Simulation summary

crystal; system; theory; remark; work function [eV]
TiMoSe₄; nanosheet; PBE; -; 5.55
GeSb₂S₄; nanosheet, +2.4% in-plane uniaxial strain perpendicular to the shortest lattice vector, other dimensions fixed; rev-vdW-DF2; doubtful; 5.35
TiSeTe; nanosheet; PBEsol; doubtful; 4.84
TaWS4; sheet, -3% biaxial strain in its plane; PBE; -; 5.77